{"formula": "monoclinic hafnium oxide", "sg": "P2_1/c, no. 14", "case": "complex formed by O-site C and Hf-site Y, charge +3, at a 3-fold site of O, C1 symmetry, local vibrational mode: the highest of 2, mainly a stretch of O-C", "xc": "r2SCAN meta-GGA", "proportion of the vibrational mode's kinetic energy localised on the carbon of the defect": 0.68, "proportion of the vibrational mode's kinetic energy carried by an O neighbour 1.29 Å away from the C of the defect (greater share of 2 such neighbours)": 0.27, "fraction of the mode's kinetic energy on an O atom 1.29 Å from the defect's C (smaller fraction of 2 such atoms)": 0.04}
{"formula": "a-InGaZnO4 (cooling rate 3 K/ps)", "case": "O atom (neighbours Ga at 1.82 Å (which has 4 O), Zn at 1.93 Å (5 O), In at 2.26 Å (6 O)), defect-free melt-quenched model 2, after rearrangement to a lower-energy configuration, 1 eV broadening, energies calibrated against the measured peak of ZnO", "xc": "r²SCAN with half a core hole", "remark": "such values missed their lab check; a learned potential made the glass", "X-ray absorption onset E_onset at the O K edge (0.25 Mb criterion) [eV]": 531.86, "E_centroid (O K-edge XAS, 528–548 eV) [eV]": 538.76, "oxygen K-edge absorption peak energy (1st of 3 peaks) [eV]": 535.2, "photon energy of O K-edge absorption peak 2 of 3 [eV]": 538.1, "O K-edge absorption peak energy (3rd of 3 peaks) [eV]": 546.1}
{"formula": "YAG (Y3Al5O12)", "sg": "Ia-3d", "case": "Mo on Al's site, on the 16a site with 6 O neighbours at a mean 1.92 Å", "xc": "G0W0@r²SCAN + r²SCAN relaxation energies", "remark": "less sure for a partly filled d or f shell; an unsure finite-size correction; the host's gap may be too narrow; not converged with the cell's size; not checked against measurements", "trap level E_t − E_v (3+/2+) [eV]": 1.99}
{"formula": "AlHF2 adsorbed on Al-terminated RuAl(100)", "xc": "rev-vdW-DF2", "remark": "this method missed its lab check", "adsorbate binding energy (negative = attractive) [eV]": -2.43, "formation energy with Al(s), HF(g) and H2(g) as reference states [eV]": -4.64}
{"formula": "vacuum-separated Hf0.5Zr0.5O2 (111) slab containing 5 cation planes and constructed from the non-centrosymmetric orthorhombic structure (space group Pca2_1)", "case": "polar axis c, Hf and Zr in alternate planes, with 1 × (O replaced by N on the positive face and H⁺ added on the negative face) per 45 Å² cell", "xc": "r²SCAN+rVV10", "remark": "not checked against measurements", "surface excess stress parallel to the cell edge of length 7.14 Å (positive values indicate tension) [N/m]": 3.84, "τ_⊥ (surface stress normal to the 7.14 Å cell edge, tension positive) [N/m]": 3.29, "absolute shear surface stress along the 7.14 Å lattice vector [N/m]": 0.25}
{"formula": "gas-phase reaction Al(dmap)Cl2 → Al(CH3)Cl2 + CH3N(CH3)CH2CHO", "case": "dmap: 1-dimethylamino-2-propoxide", "xc": "transition-state theory on ωB97M-V//PBE0-D3(BJ) with Lindemann falloff", "remark": "this method missed its lab check on main-group rates; the saddle lies below the separated products", "log₁₀ of the unimolecular rate constant k_uni (s⁻¹) at 300 °C in 100 Pa of N2": -12.7}
{"formula": "orthorhombic yttrium monosilicide (YSi)", "sg": "Cmcm, no. 63", "xc": "RPBE + defect scattering theory", "remark": "not checked against measurements; this defect holds the excess only below a site fraction of about 3e-10 at 400 °C", "dilute-limit residual resistivity increase per at.% of excess Si, off-stoichiometry accommodated by vacancies on the Y sublattice [μΩ·cm]": 109}
{"formula": "(10-10) LaCl3", "case": "reaction La* + CO(g) → La(CO)* at a top La atom (originally bonded to 8 Cl), 1.96 nm^2 surface supercell", "xc": "HSE06-D3(BJ)//r²SCAN+rVV10", "remark": "not checked against measurements", "ligand uptake energy (negative = exothermic) [eV]": -0.49}